Calculated properties

Compound, System, Functional, Remark, Result
the 180° domain wall on (11-20) in wurtzite Al0.542Sc0.458N, "the armchair inversion boundary, one random arrangement of 240 sites", HSE06 on r²SCAN+rVV10 geometries, not checked against measurements, DW energy 157 mJ/m²; average barrier to domain-wall displacement by one step with the wall constrained to stay planar 115 mJ/m²
"(010)-oriented 180° domain boundary in polar orthorhombic ZrO2, space group Pca2_1", "with the tetragonal pattern reversed and the polar layers shifted by half a cell, strained across the polar axis by 0% along a and -1.5% along b", HSE06 on r²SCAN+rVV10 geometries, not checked against measurements, DW energy 250.6 mJ/m²; energy barrier for collective wall migration by one step (O remains in its cation tetrahedron) 405.4 mJ/m²
(10-10)-oriented 180° domain wall in Al0.574Mg0.213Ti0.213N with the wurtzite structure, "IDB* zigzag inversion boundary, a single random decoration of 216 lattice sites", LDA on r²SCAN+rVV10 geometries, not checked against measurements, DW energy 187 mJ/m²; average barrier to domain-wall displacement by one step with the wall constrained to stay planar 280 mJ/m²
(10-10)-oriented 180° domain wall in InN with the wurtzite structure, "zigzag IDB*, +2% biaxial strain in the c-plane", DFT-PBEsol, not checked against measurements; one structure has almost no gap, DW energy 181.5 mJ/m²; Peierls barrier of the domain wall per unit area 278.2 mJ/m²
"(010)-oriented 180° domain boundary in polar orthorhombic Hf0.5Zr0.5O2, space group Pca2_1", "with the tetragonal pattern reversed and the polar layers in register, which is locally Pbca, cations ordered in planes that alternate along b", LDA on r²SCAN+rVV10 geometries, not checked against measurements, DW energy -32.3 mJ/m²; energy barrier for collective wall migration by one step (O remains in its cation tetrahedron) 593.6 mJ/m²
the 180° domain wall on (10-10) in wurtzite Al0.833Mg0.083Zr0.083N, "the zigzag inversion boundary IDB*, one random arrangement of 216 sites", PBEsol on r²SCAN+rVV10 geometries, not checked against measurements, DW energy 201 mJ/m²
"(010)-oriented 180° domain boundary in polar orthorhombic HfO2, space group Pca2_1", "with the tetragonal pattern reversed and the polar layers shifted by half a cell, strained across the polar axis by 0% along a and +1.5% along b", DFT-r2SCAN, not checked against measurements, DW energy 304.4 mJ/m²; energy barrier for collective wall migration by one step (O remains in its cation tetrahedron) 524.0 mJ/m²; cross-wall polarization change (O staying in its cation tetrahedron) 99.7 μC/cm²
the 180° domain wall on (21-30) in wurtzite GaN, "an IDB* with a kink every 2½ cells, whose step moves those kinks, at +3% biaxial strain across the polar axis", r²SCAN+rVV10, not checked against measurements, DW energy 323.2 mJ/m²; Peierls barrier of the domain wall per unit area 168.2 mJ/m²; electric field at which the barrier to whole-wall motion vanishes at 0 K 22 MV/cm; change in polarization across the domain wall 246.8 μC/cm²
"t-BaTiO3, 180° domain wall, (100) wall plane", with a and b clamped to SrTiO3, r²SCAN+rVV10, not checked against measurements, DW energy 17.7 mJ/m²; Peierls barrier of the domain wall per unit area 80.0 mJ/m²; change in polarization across the domain wall 86.8 μC/cm²; expansion normal to the domain wall 1 pm; largest Bloch-like polar displacement in the wall 0.000 Å
"(010)-oriented 180° domain boundary in polar orthorhombic Hf0.375Zr0.625O2, space group Pca2_1", "tetragonal distortion pattern reversed across the wall, polar layers aligned, Pbca-like at the wall, single random configuration of 168 sites", r²SCAN on r²SCAN+rVV10 geometries, not checked against measurements, "DW energy -17 mJ/m²; mean barrier for the wall to move one step, held flat (with oxygen crossing the cation plane) 238 mJ/m²"
(10-10)-oriented 180° wall in LiNbO3 (R3c), "X-type domain wall, biaxial strain -2% (⊥ c)", DFT-r2SCAN, not checked against measurements, DW energy 209.3 mJ/m²; Peierls barrier of the domain wall per unit area 30.3 mJ/m²; change in polarization across the domain wall 175.0 μC/cm²
(11-20)-oriented 180° domain wall in AlN with the wurtzite structure, "{11-20} inversion domain boundary, biaxially strained by -2% in the plane normal to [0001]", LDA on r²SCAN+rVV10 geometries, not checked against measurements, DW energy 344.1 mJ/m²; Peierls barrier of the domain wall per unit area 365.2 mJ/m²